Relaxed structures from a DFT study of interstitial O near the interface of HfO2/SiO2 on Si(110)

They can include metastable forms and reference structures, such as a clean host or a free molecule. Learned potentials proposed many of the starting structures, and made any amorphous part.

A periodic cell (H4Hf34O131Si122, charge -2), relaxed in r2SCAN:
291
Lattice="10.8885 0 0 0 11.549 0 -0.6497 0.8591 35.8661" pbc="T T T"
Si 2.394 5.925 0.16
Si 6.751 8.021 0.217
Si 7.973 10.093 0.157
Si 6.824 3.964 0.322
Si 8.036 6.035 0.285
Si 1.168 7.982 0.344
Si 2.629 9.864 0.295
Si 8.216 2.05 0.396
Si 6.562 0.414 0.452
Si 2.559 2.175 0.486
Si 1.11 4.003 0.527
Si 1.297 0.206 0.587
Si 3.967 5.995 2.051
Si 5.365 7.935 2.166
Si 9.357 9.905 2.181
Si 5.395 4.08 2.251
Si 9.35 6.015 2.285
Si 10.733 7.956 2.303
Si 3.956 9.822 2.254
Si 5.255 0.236 2.363
Si 9.472 2.114 2.37
Si 3.96 2.193 2.365
Si 10.705 4.089 2.436
Si 10.819 0.195 2.468
Si 2.63 6.008 4.092
Si 6.674 0.211 4.23
Si 8.025 2.14 4.225
Si 6.686 4.088 4.218
Si 8.034 6.013 4.22
Si 1.225 7.917 4.208
Si 6.659 7.917 4.151
Si 2.611 9.819 4.21
Si 8.034 9.838 4.152
Si 1.283 0.206 4.325
Si 2.583 2.175 4.266
Si 1.241 4.108 4.285
Si 5.313 0.216 6.142
Si 5.316 4.078 6.13
Si 3.944 5.996 6.081
Si 9.393 6.001 6.141
Si 5.314 7.909 6.086
Si 10.774 7.911 6.147
Si 3.968 9.829 6.138
Si 9.386 9.827 6.111
Si 10.752 0.208 6.168
Si 9.398 2.147 6.158
Si 3.963 2.152 6.158
Si 10.761 4.082 6.207
Si 1.25 0.202 8.04
Si 8.02 5.994 8.045
Si 6.638 7.899 8.022
Si 8.005 9.818 8.045
Si 6.66 0.215 8.065
Si 2.602 2.139 8.075
Si 8.031 2.142 8.092
Si 1.238 4.059 8.135
Si 6.664 4.063 8.061
Si 2.609 5.975 8.059
Si 1.254 7.914 8.066
Si 2.613 9.833 8.074
Si 9.438 6.001 9.913
Si 5.273 7.89 9.948
Si -0.17 11.732 9.874
Si 3.916 2.14 10.026
Si 9.425 2.128 10.01
Si 5.335 4.031 10.008
Si 3.94 5.936 10.03
Si -0.114 7.924 9.973
Si 3.935 9.832 10.041
Si 9.369 9.82 9.972
Si 5.298 11.757 9.987
Si -0.136 4.076 10.068
Si 2.382 2.166 11.85
Si 6.876 4.017 11.815
Si 8.109 5.995 11.803
Si 6.721 7.874 11.778
Si 1.137 11.728 11.76
Si 1.262 7.869 11.884
Si 8.053 9.819 11.946
Si 6.689 11.769 11.873
Si 8.137 2.053 11.986
Si 2.565 5.94 11.987
Si 2.543 9.844 11.979
Si 1.045 4.069 12.132
Si 5.385 4.091 13.534
Si 5.166 0.432 13.627
Si 3.844 2.335 13.597
Si 5.402 7.998 13.679
Si -0.108 11.692 13.716
Si 4.084 6 13.805
Si 9.296 5.989 13.81
Si -0.057 7.772 13.795
Si 4.115 9.914 13.761
Si 9.503 9.672 13.86
Si 9.245 1.879 14.126
Si 10.453 3.98 14.162
O 1.268 11.814 14.671
H 5.864 0.709 14.884
H 8.3 6.21 14.897
O 6.385 8.315 14.949
O 3.287 2.779 15.117
O 5.636 3.941 15.2
O 0.854 7.785 15.192
O 3.515 5.466 15.289
O 8.773 9.299 15.295
O 8.252 1.452 15.391
O 3.866 9.674 15.378
O 0.254 4.22 15.66
Si 4.11 4.019 15.858
Si 7.288 9.198 15.959
O 6.863 10.765 16.093
Si 1.268 11.51 16.253
O 0.438 10.128 16.394
Si 7.639 0.553 16.635
Si 0.925 8.594 16.589
Si 3.457 9.874 16.913
O 2.713 11.319 16.937
O 0.522 1.146 16.984
Si -0.15 4.479 17.204
O 2.424 8.645 17.194
O 9.377 5.355 17.338
O 4.051 3.897 17.435
O 7.183 8.453 17.36
O 6.556 1.392 17.516
O 8.824 11.611 17.617
O -0.053 7.985 17.684
O 10.398 3.13 18.017
O 1.038 5.237 17.991
O 4.546 9.873 18.099
Si 0.485 1.91 18.394
O 7.034 5.878 18.621
Si 8.62 5.737 18.702
O 1.94 2.303 18.984
Si 6.532 1.781 19.11
O 8.981 7.306 19.158
Hf 6.838 7.91 19.226
Si 10.48 7.967 19.249
O 7.311 3.156 19.325
Hf 3.669 3.682 19.375
Hf 9.146 11.091 19.496
O -0.091 0.97 19.613
Si 1.239 5.496 19.609
O 5.022 2.018 19.737
O 4.757 7.84 19.653
Si 4.235 9.42 19.659
O 2.822 5.518 19.829
O 7.746 9.601 19.84
O 7.291 0.589 19.949
O 0.584 6.943 19.994
O 10.399 9.409 19.966
O 8.983 4.97 20.078
O 2.749 9.771 20.12
O 0.549 4.321 20.462
O 5.027 4.768 20.498
Hf 6.994 4.527 20.737
O 5.283 10.047 20.708
O 6.725 6.706 21.021
Hf 1.619 1.401 21.071
O 3.017 2.899 21.127
Hf 4.502 6.61 21.484
O 9.05 11.258 21.52
Hf 6.944 10.723 21.595
O 3.194 11.979 21.782
Hf 10.095 4.689 21.929
Hf 4.602 2.058 22.017
O 3.088 7.927 22.007
O 0.731 11.141 21.973
O 6.395 3.033 22.051
O 9.564 7.39 22.143
Hf 2.506 9.955 22.154
Hf 10.008 9.409 22.285
O 8.05 5.008 22.536
O 7.789 9.156 22.55
O 5.68 11.937 22.598
O 9.474 2.925 22.704
O 1.005 2.109 22.78
O 3.431 5.537 22.827
Hf 7.745 7.085 22.878
O 0.571 5.509 22.969
O 0.964 8.765 22.969
O 5.621 7.364 23.125
Hf 10.107 0.875 23.235
Hf 1.777 6.955 23.499
O 3.761 2.857 23.697
O 3.846 9.952 23.72
O 8.233 1.047 23.838
Hf 7.584 2.963 23.768
O 9.734 10.477 23.904
O 5.952 4.661 24.478
Hf 3.989 4.748 24.581
Hf 5.043 11.615 24.568
O 6.069 1.838 24.731
Hf 1.91 2.214 24.726
Hf 4.881 8.436 24.672
O 6.335 10.04 24.701
O 8.318 6.645 24.808
O 3.338 7.078 24.854
O 0.163 1.119 24.976
O 3.17 0.663 25.112
O 1.997 4.221 25.193
O 0.687 6.846 25.315
Hf 8.3 10.451 25.591
O 7.908 3.539 25.698
O 9.647 9.076 25.997
Hf 7.061 5.457 26.136
O 5.764 7.049 26.056
Hf 9.789 7.176 26.236
O 8.964 12.014 26.508
O 4.391 9.194 26.602
O 5.268 11.794 26.633
Hf 6.37 2.389 26.696
O 3.779 5.335 26.678
O 1.639 1.933 26.752
O 4.338 2.651 26.787
Hf 1.625 5.56 26.752
Hf -0.019 12.166 27.087
Hf 3.278 0.793 27.274
O -0.226 5.332 27.346
O 7.324 9.897 27.252
O 1.694 10.866 27.311
O 6.101 4.279 27.465
O 8.315 6.324 27.463
Hf 4.27 7.239 27.481
O 2.253 7.462 27.602
Hf 5.572 10.133 27.943
O -0.414 7.74 28.185
Hf 1.031 9.103 28.275
Hf 4.143 4.004 28.371
O 2.131 4.38 28.42
O 6.685 1.764 28.511
O -0.224 1.896 28.572
O -0.49 10.578 28.553
O 3.103 2.098 28.9
O 5.245 8.393 28.91
O 4.159 11.33 28.99
Hf 9.613 5.94 29.073
O 4.586 5.966 29.076
Hf 1.179 2.793 29.492
O 8.185 11.634 29.662
O 8.045 4.922 29.825
Si 9.521 10.792 29.921
Si 7.227 1.336 29.97
O 0.057 4.63 30.12
O 1.733 9.075 30.064
O 4.555 3.369 30.373
O 8.942 9.387 30.412
Hf 3.961 1.061 30.579
Hf 5.224 7.188 30.628
O 8.153 2.46 30.664
O 1.785 1.23 30.769
O 9.631 6.967 30.794
O 5.947 0.96 30.862
O -0.368 11.441 30.994
Si 7.969 3.991 31.128
O 7.063 7.63 31.131
Si 8.603 8.094 31.287
O 3.973 8.484 31.373
O 0.225 2.689 31.498
Si 2.381 8.624 31.48
Si 5.014 4.135 31.742
Si -0.178 4.248 31.702
O 4.592 5.67 31.798
Si 0.294 1.047 31.93
O 1.783 7.167 31.883
O 6.612 4.096 31.987
O 9.186 4.384 32.169
O 3.705 11.597 32.295
O 0.942 4.859 32.697
O 1.963 9.627 32.677
O 9.719 1.251 32.883
O 4.3 3.166 32.856
O 8.823 8.523 32.852
Si 1.263 6.38 33.167
Si 2.493 11.078 33.194
O 1.229 12.092 33.184
O -0.156 6.913 33.686
Si 9.533 7.87 34.115
Si 9.131 1.156 34.341
Si 4.321 3.119 34.458
O 2.272 6.513 34.459
O 8.162 11.4 34.67
O 8.321 2.513 34.84
O 2.879 10.862 34.787
O 8.479 6.944 34.932
H 5.165 8.797 34.924
O 5.006 1.75 35.011
O 2.791 3.153 34.971
O 5.116 4.452 34.972
O 10.188 9.002 35.088
H -0.483 4.7 35.25
O -0.537 1.021 35.369

A periodic cell (H4Hf34O131Si122), relaxed in r2SCAN:
291
Lattice="10.8885 0 0 0 11.549 0 -0.6497 0.8591 35.8661" pbc="T T T"
Si 2.382 5.806 0.237
Si 6.759 3.946 0.332
Si 8.01 5.992 0.25
Si 1.185 7.882 0.323
Si 6.695 7.961 0.267
Si 2.537 9.847 0.253
Si 7.897 10.019 0.35
Si 6.491 0.362 0.521
Si 8.099 2.031 0.515
Si 2.583 2.111 0.477
Si 1.222 0.206 0.559
Si 1.085 3.902 0.585
Si 3.925 5.941 2.111
Si 5.295 7.893 2.193
Si 3.881 9.786 2.226
Si 5.359 4.05 2.271
Si 9.325 5.963 2.257
Si 10.717 7.898 2.282
Si 9.318 9.832 2.279
Si 5.179 0.189 2.404
Si 10.749 0.155 2.446
Si 9.412 2.077 2.43
Si 3.931 2.164 2.379
Si 10.666 4.031 2.475
Si 2.582 5.971 4.131
Si 6.655 4.057 4.23
Si 8.002 5.982 4.204
Si 1.181 7.878 4.212
Si 6.609 7.878 4.169
Si 2.559 9.782 4.2
Si 7.986 9.791 4.222
Si 1.237 0.173 4.299
Si 6.629 0.167 4.253
Si 2.536 2.144 4.269
Si 7.971 2.1 4.272
Si 1.197 4.073 4.32
Si 5.279 4.053 6.139
Si 3.906 5.968 6.108
Si 9.353 5.978 6.139
Si 5.272 7.88 6.104
Si 3.924 9.801 6.133
Si 5.269 0.186 6.159
Si 10.717 0.182 6.162
Si 3.926 2.125 6.161
Si 9.361 2.117 6.187
Si 10.715 4.057 6.233
Si 10.736 7.883 6.156
Si 9.354 9.8 6.153
Si 7.983 5.978 8.047
Si 6.603 7.883 8.037
Si 1.221 11.735 8.035
Si 6.624 0.196 8.079
Si 2.569 2.124 8.082
Si 7.993 2.123 8.114
Si 6.632 4.045 8.067
Si 2.573 5.957 8.081
Si 1.222 7.896 8.072
Si 2.578 9.815 8.076
Si 7.969 9.802 8.074
Si 1.204 4.043 8.152
Si 9.407 5.994 9.915
Si 10.69 11.725 9.874
Si 3.889 2.135 10.032
Si 9.398 2.12 10.023
Si 5.306 4.025 10.014
Si 3.913 5.928 10.044
Si -0.145 7.915 9.979
Si 5.244 7.883 9.962
Si 3.906 9.824 10.044
Si 9.344 9.813 9.987
Si 5.266 11.75 9.999
Si -0.169 4.07 10.08
Si 6.852 4.02 11.818
Si 8.087 5.997 11.814
Si 6.7 7.876 11.789
Si 1.115 11.733 11.758
Si 2.359 2.17 11.856
Si 1.239 7.869 11.886
Si 6.667 11.771 11.879
Si 8.11 2.057 11.994
Si 2.541 5.942 11.998
Si 2.515 9.845 11.983
Si 8.03 9.822 11.956
Si 1.022 4.073 12.137
Si 5.364 4.099 13.537
Si 5.143 0.443 13.628
Si 3.819 2.344 13.606
Si 5.38 8.008 13.687
Si -0.129 11.717 13.713
Si 4.064 6.01 13.812
Si 9.281 6.004 13.822
Si -0.07 7.789 13.8
Si 4.095 9.926 13.76
Si 9.494 9.693 13.854
Si 9.226 1.904 14.126
Si 10.445 3.998 14.165
O 1.246 11.859 14.674
H 5.837 0.72 14.888
H 8.285 6.221 14.909
O 6.364 8.335 14.961
O 3.271 2.785 15.135
O 5.623 3.95 15.207
O 0.855 7.816 15.197
O 3.498 5.479 15.302
O 8.762 9.339 15.3
O 8.235 1.486 15.405
O 3.858 9.706 15.388
O 0.268 4.239 15.663
Si 4.097 4.033 15.852
Si 7.277 9.233 15.94
O 6.842 10.793 16.108
Si 1.257 11.548 16.25
O 0.432 10.164 16.401
Si 7.609 0.588 16.63
Si 0.929 8.633 16.582
Si 3.449 9.924 16.915
O 2.702 11.366 16.941
O 0.504 1.17 17.005
Si -0.117 4.518 17.199
O 2.42 8.694 17.216
O 9.417 5.407 17.349
O 4.046 3.924 17.44
O 7.19 8.497 17.358
O 6.527 1.417 17.532
O 8.789 11.655 17.637
O -0.053 8.025 17.683
O 10.422 3.187 18.042
O 1.077 5.272 17.997
O 4.541 9.942 18.111
Si 0.481 1.943 18.401
O 7.058 5.896 18.638
Si 8.649 5.772 18.703
O 1.942 2.324 19.007
Si 6.515 1.812 19.114
O 8.987 7.345 19.17
Hf 6.857 7.949 19.191
Si 10.487 8.015 19.24
O 7.313 3.178 19.337
Hf 3.658 3.729 19.356
Hf 9.128 11.146 19.495
O -0.105 1.024 19.638
Si 1.265 5.563 19.605
O 4.776 7.918 19.665
Si 4.236 9.497 19.664
O 5.008 2.07 19.757
O 2.85 5.599 19.846
O 7.724 9.635 19.887
O 7.268 0.625 19.977
O 0.598 7.001 19.996
O 10.391 9.459 19.967
O 9.007 4.999 20.083
O 2.741 9.827 20.128
O 0.591 4.381 20.472
O 5.031 4.794 20.502
Hf 7.007 4.566 20.72
O 5.243 10.127 20.759
O 6.713 6.734 21.012
Hf 1.623 1.478 21.068
O 3.001 2.976 21.141
Hf 4.494 6.653 21.419
O 9.049 11.304 21.533
Hf 6.926 10.78 21.615
O 3.187 12.051 21.798
Hf 10.108 4.674 21.915
Hf 4.593 2.133 21.995
O 3.097 7.984 22.012
O 0.734 11.217 21.986
O 6.398 3.077 22.05
O 9.559 7.454 22.083
Hf 2.499 10.015 22.142
Hf 10.008 9.443 22.226
O 8.085 5.037 22.53
O 7.819 9.224 22.605
O 5.665 12.027 22.615
O 9.452 2.885 22.662
O 1.02 2.186 22.814
O 3.403 5.595 22.797
Hf 7.748 7.138 22.811
O 0.956 8.797 22.942
O 0.53 5.557 22.988
O 5.617 7.422 23.099
Hf 10.143 0.898 23.212
Hf 1.788 6.992 23.449
O 3.75 2.935 23.723
Hf 7.59 2.928 23.731
O 3.794 10.033 23.761
O 8.232 0.988 23.861
O 9.815 10.506 23.892
O 5.979 4.712 24.439
Hf 4.011 4.869 24.547
Hf 4.89 8.505 24.621
O 6.304 10.135 24.601
Hf 4.99 11.69 24.562
Hf 1.91 2.335 24.734
O 6.044 1.907 24.761
O 8.345 6.756 24.753
O 3.342 7.144 24.826
O 0.17 1.199 24.996
O 3.15 0.802 25.227
O 2.075 4.309 25.283
O 0.696 6.822 25.344
Hf 8.294 10.527 25.383
O 7.965 3.532 25.633
Hf 7.16 5.461 26.003
O 5.868 7.093 25.996
O 9.778 9.239 26.019
Hf 9.815 7.352 26.124
O 8.843 12.033 26.463
O 4.536 9.256 26.61
O 5.316 11.823 26.616
Hf 6.448 2.356 26.711
O 3.875 5.445 26.663
Hf 1.727 5.718 26.837
O 1.603 2.062 26.866
O 7.389 9.776 27.024
Hf -0.123 12.088 27.006
O 4.39 2.577 27.148
O 1.697 10.868 27.213
O 8.585 6.146 27.333
Hf 3.266 0.806 27.369
O 6.217 4.289 27.373
Hf 4.481 7.354 27.469
O 0.141 4.631 27.563
O 2.476 7.592 27.607
O -0.05 7.33 27.944
Hf 5.778 10.205 27.919
Hf 1.147 9.123 28.16
Hf 4.389 4.175 28.404
O 10.364 10.44 28.436
O -0.433 1.748 28.47
O 6.783 1.72 28.522
O 2.454 4.567 28.489
Hf 1.038 3.031 28.687
O 5.423 8.497 28.95
Hf 9.789 5.65 28.959
O 4.93 6.045 29.018
O 4.318 11.451 28.962
O 2.628 1.806 29.234
O 7.959 11.281 29.535
O 8.267 4.601 29.726
O 2.194 9.853 29.692
Si 9.418 10.594 29.753
Si 7.275 1.156 29.937
O 0.205 4.299 30.151
O 1.494 8.64 30.244
O 9.045 9.126 30.22
O 4.654 3.262 30.298
Hf 4.077 1.099 30.567
O 8.337 2.147 30.618
O 9.795 6.741 30.617
Hf 5.393 7.17 30.626
O 10.286 11.402 30.841
O 6.008 0.886 30.898
Si 8.164 3.703 31.056
O 7.249 7.42 31.118
Si 8.798 7.865 31.178
O 3.977 8.32 31.344
O 0.391 2.219 31.605
Si 2.419 8.322 31.63
Si 0.035 3.809 31.704
Si 5.174 4.005 31.696
O 4.822 5.556 31.692
O 6.772 3.851 31.857
O 1.85 6.876 32.009
Si -0.281 0.808 32.085
O 9.376 4.025 32.109
O 3.27 11.733 32.115
O 1.067 4.524 32.726
O 9.099 8.351 32.696
O 2.047 9.41 32.735
O 4.405 3.075 32.808
O 9.249 1.063 32.922
O 0.803 11.646 33.033
Si 2.263 10.973 33.123
Si 1.265 6.05 33.258
O -0.198 6.551 33.684
Si 9.596 7.667 34.054
Si 4.342 3.037 34.438
Si 8.972 1.125 34.502
O 2.252 6.285 34.541
O 2.718 10.955 34.693
O 8.382 6.925 34.825
O 8.156 2.466 34.928
O 2.8 3.049 34.929
O 5.108 4.388 34.937
H 5.136 8.802 34.945
O 8.201 11.304 34.926
O 5.027 1.67 34.997
O -0.603 8.8 34.982
O -0.475 1.242 35.188
H -0.504 4.608 35.303

A periodic cell (H4Hf34O131Si122), relaxed in r2SCAN:
291
Lattice="10.8885 0 0 0 11.549 0 -0.6497 0.8591 35.8661" pbc="T T T"
Si 2.415 5.843 0.181
Si 8.049 6.005 0.219
Si 6.725 7.974 0.243
Si 6.779 3.962 0.311
Si 1.208 7.913 0.304
Si 2.537 9.894 0.268
Si 7.919 10.032 0.349
Si 6.512 0.374 0.521
Si 8.115 2.049 0.515
Si 2.592 2.139 0.47
Si 1.108 3.942 0.54
Si 1.221 0.244 0.566
Si 3.941 5.963 2.082
Si 9.341 5.984 2.242
Si 5.321 7.908 2.172
Si 3.905 9.804 2.219
Si 5.378 4.074 2.253
Si 10.737 7.916 2.267
Si 9.332 9.848 2.278
Si 5.194 0.211 2.399
Si 10.744 0.184 2.443
Si 9.423 2.112 2.429
Si 3.948 2.189 2.368
Si 10.694 4.059 2.443
Si 2.6 5.99 4.112
Si 6.645 0.189 4.247
Si 6.665 4.081 4.22
Si 8.018 6.001 4.191
Si 1.196 7.895 4.199
Si 6.622 7.894 4.158
Si 2.574 9.799 4.189
Si 7.998 9.809 4.218
Si 1.251 0.193 4.285
Si 7.982 2.127 4.27
Si 2.552 2.165 4.258
Si 1.212 4.094 4.301
Si 5.289 4.071 6.131
Si 3.916 5.985 6.096
Si 9.366 5.994 6.129
Si 5.283 7.896 6.094
Si 10.749 7.899 6.146
Si 3.936 9.818 6.125
Si 9.367 9.816 6.147
Si 5.282 0.203 6.152
Si 10.731 0.199 6.152
Si 3.938 2.143 6.153
Si 9.374 2.135 6.181
Si 10.73 4.074 6.217
Si 1.23 0.2 8.028
Si 7.994 5.992 8.038
Si 6.613 7.897 8.028
Si 6.635 0.21 8.073
Si 2.579 2.138 8.074
Si 8.005 2.137 8.109
Si 1.214 4.057 8.142
Si 6.642 4.059 8.06
Si 2.583 5.971 8.071
Si 1.232 7.909 8.065
Si 2.589 9.828 8.069
Si 7.981 9.816 8.068
Si 9.415 6.004 9.909
Si 10.7 11.736 9.87
Si 3.897 2.145 10.027
Si 9.407 2.13 10.02
Si 5.315 4.035 10.009
Si 3.921 5.939 10.037
Si -0.136 7.926 9.974
Si 5.252 7.893 9.955
Si 3.915 9.834 10.039
Si 9.352 9.824 9.984
Si 5.274 11.76 9.992
Si -0.16 4.08 10.073
Si 6.857 4.028 11.817
Si 8.093 6.004 11.807
Si 6.704 7.883 11.785
Si 1.123 11.74 11.756
Si 2.366 2.178 11.852
Si 1.246 7.877 11.884
Si 6.672 11.778 11.875
Si 8.116 2.065 11.992
Si 2.548 5.949 11.993
Si 8.036 9.829 11.953
Si 2.525 9.854 11.98
Si 1.029 4.08 12.133
Si 5.37 4.104 13.54
Si 5.15 0.449 13.626
Si 3.825 2.35 13.604
Si 5.383 8.011 13.684
Si -0.125 11.717 13.713
Si 4.068 6.013 13.811
Si 9.286 6.006 13.816
Si -0.066 7.79 13.797
Si 4.102 9.931 13.761
Si 9.496 9.693 13.854
Si 9.229 1.903 14.126
Si 10.447 3.999 14.163
O 1.247 11.851 14.678
H 5.85 0.732 14.882
H 8.289 6.225 14.902
O 6.368 8.331 14.96
O 3.273 2.789 15.133
O 5.624 3.955 15.211
O 0.851 7.812 15.198
O 3.499 5.483 15.301
O 8.764 9.338 15.299
O 8.24 1.483 15.407
O 3.864 9.711 15.39
O 0.262 4.237 15.667
Si 4.096 4.036 15.853
Si 7.277 9.231 15.939
O 6.841 10.791 16.104
Si 1.253 11.54 16.254
O 0.428 10.156 16.407
Si 7.609 0.585 16.629
Si 0.927 8.626 16.586
Si 3.449 9.92 16.916
O 2.697 11.36 16.947
O 0.498 1.162 17.008
Si -0.13 4.509 17.203
O 2.421 8.687 17.211
O 4.038 3.924 17.443
O 9.403 5.396 17.351
O 7.186 8.498 17.359
O 6.523 1.413 17.529
O 8.783 11.648 17.64
O -0.049 8.014 17.69
O 10.408 3.175 18.042
O 1.062 5.258 18.008
O 4.536 9.934 18.117
Si 0.469 1.934 18.404
O 7.045 5.89 18.64
Si 8.636 5.764 18.705
O 1.929 2.319 19.012
Si 6.505 1.802 19.113
O 8.976 7.337 19.167
Hf 6.844 7.942 19.189
Si 10.478 8.004 19.245
O 7.303 3.167 19.341
Hf 3.645 3.718 19.359
Hf 9.117 11.133 19.498
O -0.115 1.014 19.641
Si 1.247 5.546 19.616
O 4.764 7.906 19.667
Si 4.225 9.485 19.668
O 4.997 2.057 19.754
O 2.832 5.582 19.857
O 7.713 9.622 19.895
O 7.253 0.613 19.977
O 0.579 6.984 20.006
O 10.38 9.447 19.971
O 8.993 4.992 20.085
O 2.729 9.809 20.132
O 0.573 4.363 20.483
O 5.018 4.786 20.502
Hf 6.993 4.555 20.723
O 5.231 10.116 20.763
O 6.695 6.728 21.017
Hf 1.608 1.468 21.074
O 2.993 2.961 21.147
Hf 4.482 6.642 21.424
O 9.037 11.296 21.533
Hf 6.912 10.772 21.62
O 3.172 12.031 21.793
Hf 10.088 4.671 21.923
Hf 4.583 2.104 21.993
O 3.079 7.965 22.016
O 0.721 11.203 21.99
O 6.383 3.059 22.052
O 9.538 7.448 22.09
Hf 2.486 9.999 22.147
Hf 9.994 9.437 22.235
O 8.063 5.028 22.527
O 7.799 9.221 22.62
O 5.643 12.002 22.632
O 9.443 2.885 22.681
O 1.013 2.164 22.829
O 3.397 5.574 22.804
Hf 7.725 7.131 22.812
O 0.941 8.785 22.95
O 0.516 5.55 22.992
O 5.597 7.413 23.114
Hf 10.131 0.888 23.22
Hf 1.777 6.98 23.453
O 3.745 2.884 23.735
Hf 7.572 2.916 23.739
O 3.772 10.012 23.773
O 8.212 0.977 23.851
O 9.797 10.509 23.891
O 5.969 4.687 24.44
Hf 4.002 4.833 24.544
Hf 4.869 8.486 24.648
O 6.273 10.12 24.623
Hf 4.965 11.675 24.587
Hf 1.903 2.293 24.749
O 8.322 6.716 24.745
O 6.036 1.878 24.781
O 3.318 7.121 24.843
O 0.164 1.162 25.009
O 3.12 0.748 25.267
O 2.074 4.273 25.28
O 0.687 6.805 25.351
Hf 8.257 10.528 25.38
O 7.951 3.516 25.64
Hf 7.138 5.447 26.009
O 5.85 7.082 26.017
O 9.691 9.198 25.951
Hf 9.791 7.327 26.1
O 8.814 12.038 26.462
O 4.518 9.238 26.645
Hf 6.442 2.337 26.726
O 3.882 5.426 26.66
O 5.296 11.801 26.651
Hf 1.75 5.7 26.812
O 1.592 2.035 26.877
O 7.365 9.779 27.039
Hf -0.15 12.071 27.031
O 4.378 2.558 27.156
O 8.573 6.132 27.33
Hf 3.247 0.778 27.413
O 6.211 4.273 27.379
O 1.691 10.845 27.432
Hf 4.458 7.342 27.502
O 0.14 4.67 27.561
O 2.447 7.538 27.663
O -0.119 7.409 27.946
Hf 5.771 10.198 27.956
Hf 1.072 9.047 28.31
Hf 4.39 4.16 28.407
O 10.256 10.436 28.373
O -0.463 1.77 28.453
O 2.452 4.548 28.474
O 6.73 1.76 28.565
Hf 1.033 3.033 28.673
Hf 9.776 5.652 28.961
O 4.928 6.03 29.032
O 5.377 8.493 29
O 4.296 11.434 29.02
O 2.617 1.819 29.254
O 7.87 11.279 29.512
O 8.267 4.615 29.745
Si 9.349 10.612 29.713
Si 7.244 1.173 29.961
O 0.188 4.287 30.131
O 2.293 8.955 30.149
O 8.986 9.149 30.214
O 4.661 3.27 30.305
O 0.81 9.154 30.276
Hf 4.077 1.133 30.591
O 8.336 2.153 30.615
O 9.859 6.765 30.599
Hf 5.472 7.137 30.649
O 10.186 11.498 30.765
O 6.002 0.912 30.952
Si 8.176 3.705 31.071
O 7.328 7.326 31.097
Si 8.845 7.869 31.166
O 0.405 2.236 31.642
O 4.27 8.333 31.634
Si 0.054 3.831 31.698
Si 5.189 3.998 31.706
O 4.838 5.546 31.71
Si 2.687 8.39 31.702
O 6.786 3.843 31.875
O 1.969 6.968 31.93
Si -0.316 0.821 32.049
O 9.394 4.038 32.114
O 3.226 11.767 32.104
O 1.114 4.606 32.647
O 9.1 8.381 32.682
O 4.413 3.058 32.805
O 2.161 9.414 32.803
O 9.235 1.084 32.916
O 0.745 11.566 32.95
Si 2.24 11.001 33.128
Si 1.337 6.136 33.168
O -0.128 6.633 33.602
Si 9.639 7.701 34.026
Si 4.355 3.036 34.435
Si 8.998 1.142 34.501
O 2.296 6.347 34.482
O 2.675 11.068 34.697
O 8.454 6.925 34.815
O 8.193 2.484 34.941
O 2.812 3.055 34.922
O 5.122 4.392 34.923
H 5.161 8.826 34.926
O 8.235 11.323 34.938
O 5.044 1.675 34.998
O -0.578 8.839 34.961
O -0.428 1.252 35.15
H -0.479 4.642 35.257
